First-principles data

## LiAlMo2N4(010) surface (space group No. 58)
r2SCAN meta-GGA results
surface energy per unit area: 2.4 J m-2

## VAs (space group No. 109)
r²SCAN+rVV10 results
compression modulus: 111 GPa

## Tb2Ni2Al (space group Immm)
r2SCAN meta-GGA results
remark: 4f moments left out
magnetic moment: 0.0 Bohr magnetons per atom

## CeMgZr3N6 (space group No. 36)
r2SCAN meta-GGA results
compression modulus: 196 GPa

## Ag5CuV2O8 (space group P1), (011) surface
r2SCAN meta-GGA results
remark: may be polar
surface energy per unit area: 0.5 J m-2

## Tl15Sr16AuBr32Cl16 (space group No. 3)
r2SCAN meta-GGA results
average volume per atom: 34 Å³ per atom

## CaPb2WO6 (space group No. 14)
r²SCAN+rVV10 results
compression modulus: 134 GPa

## BaZnBe2O4 (space group No. 190)
HSE06 hybrid DFT results
calculated direct gap Eg^dir: 4.36 eV
calculated fundamental gap including spin–orbit effects: 4.35 eV

## CdV7F16 (space group Immm)
r²SCAN+U results
average volume per atom: 13 Å³ per atom

## Cd3SF4 (space group R-3m)
r²SCAN+rVV10 results
average volume per atom: 15 Å³ per atom

## LiSrCaMg2ScN4 (space group No. 11)
r2SCAN meta-GGA results
ΔHf: -1.1 eV atom⁻¹

## GeTe3 (space group Pmm2)
r²SCAN+rVV10 results
Wulff shape elongation: 1.15
ECS flatness: 1.08
dominant facet family's share of the equilibrium crystal shape (ECS) area: 26 %
weighted surface energy of the Wulff shape: 0.30 J m-2
formation energy of a 5-nanometer particle: 0.129 eV atom⁻¹
particle sphericity from the Wulff construction: 0.95

## MnSO4 (space group Cmcm), ion: H, by: interstitial, directions: 1
r²SCAN+U (on a learned potential's structures, which DFT didn't relax again where its forces were small, with any size correction from that potential's own relaxations) results
interstitial H migration barrier along the lowest-energy path: 0.18 eV

## CuMg23Cd7InO32 (space group P1)
r²SCANh results
ΔHf: -2.4 eV atom⁻¹

## Sr3PbGa2Ta2O12 (space group No. 148)
r2SCAN meta-GGA results
calculated band gap: 4.5 eV

## Pb3Er8Bi5Te24 (space group No. 8)
r²SCAN+rVV10 results
modulus of rigidity: 15 GPa
Young's modulus: 38 GPa